We ran PBEsol on the band of the umbrella of CH3 bonded to Si (2 modes per cell) at the reacting site after the step O-H* + SiMe3(NMe2) → O-SiMe2(NMe2)* + CH4 on amorphous SiO2 with 4.1 OH per nm² (1.5 nm² cell) (remark: not checked against measurements; one small patch, and a learned potential made the glass; the product may have lower forms) and found that its IIR per cell (E ⊥ surface) is 43 km/mol. We ran PBEsol on the band of the wag of GeH2 bonded to two Si (mixed with the twist of GeH2 bonded to two Si; one mode per cell) at the reacting site before the step Cl* + H* → HCl(g) (with one atom from each of two neighbouring top atoms that aren't dimerised (GeH-Cl and GeH-H); each site atom also has an outer H) on otherwise H-covered Si(001)-2×1 (2.4 nm² cell) (remark: not checked against measurements) and found that its IIR per cell (E ⊥ surface) is 0.0 km/mol. We ran PBEsol on the band of the antisymmetric N-H stretch of weakly hydrogen-bonded NH2 bonded to Si (5 modes per cell) at the reacting site before the step N-H* + Hf(NMe2)4 → N-Hf(NMe2)3* + HNMe2 on β-Si3N4(0001) with 6.0 NH2 and 6.0 NH per nm² (1.5 nm² cell) (remark: not checked against measurements; rough, from few k-points) and found that its per-cell infrared absorption intensity summed over x and y in the surface plane is 180 km/mol. We ran r²SCAN+rVV10 on the band of the bend of OH bonded to two Al (the lower in wavenumber of 2 such; one mode per cell) at the reacting site before the step O-H* + SiH3(NSi2H6) → O-SiH3* + disilazane on hydroxylated α-Al₂O₃(0001) surface with 15.3 bridging OH groups per nm² (supercell cross-section 1.4 nm²) (remark: not checked against measurements; less sure, as it couples to atoms that were held) and found that its IIR per cell (E ⊥ surface) is 3.7 km/mol. When the band of the umbrella of SiH3 bonded to Ge (one mode per cell) at the reacting site before the step SiH3* → SiH* + H2(g) (at two bonded surface atoms (Ge-SiH3 and Ge-H)) on H/Ge(110) (H-capped everywhere but the reacting site) (supercell cross-section 1.4 nm²) is calculated with r²SCAN+rVV10 (remark: not checked against measurements; this method's intensities are noisy on Si and Ge, and weak ones by twofold or more), the IIR per cell (E ⊥ surface) is 110 km/mol.